Q: What does PBEsol+DMFT give for ErMnIr4 (space group F-43m) (on the lattice of ErMnCo4)?
A: The long-time d-shell moment in the paramagnet (maximum over sites) is 3.736 μB and the maximum instantaneous local moment of a d shell is 3.860 μB.

Task: estimate the PBEsol+DMFT result for CoPSe (space group P213, no. 198).
Answer: long-time d-shell moment in the paramagnet (maximum over sites) 0.000 μB and maximum instantaneous local moment of a d shell 1.322 μB

Q: What does PBEsol+DMFT give for RhPb2 (space group Fm-3m)?
A: The long-time d-shell moment in the paramagnet (maximum over sites) is 0.044 μB, the maximum instantaneous local moment of a d shell is 1.126 μB and the quasiparticle mass enhancement 1/Z is 1.062.

Q: What does PBEsol+DMFT give for VRh3 (space group Pm-3m, no. 221) ([111] axis strained uniaxially by +1.5%)?
A: The long-time d-shell moment in the paramagnet (maximum over sites) is 0.128 μB, the maximum instantaneous local moment of a d shell is 1.863 μB and the quasiparticle mass enhancement 1/Z is 1.204.

Task: estimate the PBEsol+DMFT result for ordered Ti2CGe0.5Sn0.5 (space group P-6m2, no. 187).
Answer: long-time d-shell moment in the paramagnet (maximum over sites) 0.083 μB, maximum instantaneous local moment of a d shell 1.574 μB and quasiparticle mass enhancement 1/Z 1.112

Q: What does PBEsol+DMFT give for WTaRu6 (space group P-6m2)?
A: The long-time d-shell moment in the paramagnet (maximum over sites) is 0.134 μB, the maximum instantaneous local moment of a d shell is 1.545 μB and the quasiparticle mass enhancement 1/Z is 1.133.

Q: What does PBEsol+DMFT give for Pt2Fe5Pd (space group I4/mmm, no. 139)?
A: The long-time d-shell moment in the paramagnet (maximum over sites) is 2.582 μB and the maximum instantaneous local moment of a d shell is 2.811 μB.

Task: estimate the PBEsol+DMFT result for TiAu3 (space group Fmmm, no. 69).
Answer: long-time d-shell moment in the paramagnet (maximum over sites) 0.385 μB, maximum instantaneous local moment of a d shell 1.690 μB and quasiparticle mass enhancement 1/Z 1.311

Q: What does PBEsol+DMFT give for Ru2O5 (space group C2/m, no. 12)?
A: The long-time d-shell moment in the paramagnet (maximum over sites) is 0.177 μB, the maximum instantaneous local moment of a d shell is 1.671 μB and the quasiparticle mass enhancement 1/Z is 1.208.

Q: What does PBEsol+DMFT give for Mn2OSe (space group I-42d, no. 122) (using the Zn2OSe cell parameters)?
A: The long-time d-shell moment in the paramagnet (maximum over sites) is 4.751 μB and the maximum instantaneous local moment of a d shell is 4.777 μB.

Task: estimate the PBEsol+DMFT result for LaBiRuAlO6 (space group R3).
Answer: long-time d-shell moment in the paramagnet (maximum over sites) 0.895 μB and maximum instantaneous local moment of a d shell 1.365 μB

Q: What does PBEsol+DMFT give for hexagonal Fe3Sn (+1% [1-100] uniaxial strain, lateral dimensions fixed)?
A: The long-time d-shell moment in the paramagnet (maximum over sites) is 1.930 μB, the maximum instantaneous local moment of a d shell is 2.406 μB and the quasiparticle mass enhancement 1/Z is 5.220.

Q: What does PBEsol+DMFT give for frohbergite (FeTe2)?
A: The long-time d-shell moment in the paramagnet (maximum over sites) is 0.093 μB and the maximum instantaneous local moment of a d shell is 1.573 μB.

Task: estimate the PBEsol+DMFT result for Co3Si (space group Fm-3m, no. 225).
Answer: long-time d-shell moment in the paramagnet (maximum over sites) 1.650 μB, maximum instantaneous local moment of a d shell 1.870 μB and quasiparticle mass enhancement 1/Z 4.487

Task: estimate the PBEsol+DMFT result for ordered ZrNbSn0.5Ge0.5 (space group Cmcm, no. 63).
Answer: long-time d-shell moment in the paramagnet (maximum over sites) 0.079 μB, maximum instantaneous local moment of a d shell 1.718 μB and quasiparticle mass enhancement 1/Z 1.054

Task: estimate the PBEsol+DMFT result for B2 ZrRu.
Answer: long-time d-shell moment in the paramagnet (maximum over sites) 0.000 μB, maximum instantaneous local moment of a d shell 1.470 μB and quasiparticle mass enhancement 1/Z 1.066